With r²SCAN, we obtain for a Vac<sub>Cl</sub><sup>0</sup> center in RbNbAsO<sub>5</sub>Cl (P4/nmm) (calculated in a cell of 36 atoms) a largest atomic shift in the host crystal of 0.325 Å. With r²SCAN, we obtain for an In<sub>i</sub><sup>0</sup> center in ordered InP<sub>0.625</sub>As<sub>0.375</sub> (P3m1) (calculated in a cell of 48 atoms) a largest atomic shift in the host crystal of 0.279 Å. With r²SCAN, we obtain for a Pd<sub>i</sub><sup>0</sup> center in Ca<sub>2</sub>ZrPd<sub>9</sub> (P4/mmm) (calculated in a cell of 24 atoms) a largest atomic shift in the host crystal of 0.983 Å. With r²SCAN, we obtain for a N<sub>i</sub><sup>0</sup> center in Ir<sub>3</sub>B<sub>2</sub> (Fdd2) (calculated in a cell of 30 atoms) a largest atomic shift in the host crystal of 1.150 Å. With r²SCAN, we obtain for a neutral Si vacancy (site 7 of 10) in SnSi10C (Pm) (48-atom cell) a largest atomic shift in the host crystal of 0.496 Å. Calculations on a neutral N interstitial in La2Zn4InGa3 (P-4m2) (30-atom cell) with r²SCAN yield a largest atomic shift in the host crystal of 0.310 Å. With r²SCAN, we obtain for an O<sub>i</sub><sup>0</sup> center in Al<sub>7</sub>P<sub>5</sub>As<sub>2</sub> (R3m) (calculated in a cell of 56 atoms) a largest atomic shift in the host crystal of 0.397 Å. Calculations on a H<sub>i</sub><sup>0</sup> center in MoNi<sub>14</sub>Ga (P4/mmm) (calculated in a cell of 32 atoms) with r²SCAN yield a largest atomic shift in the host crystal of 0.036 Å.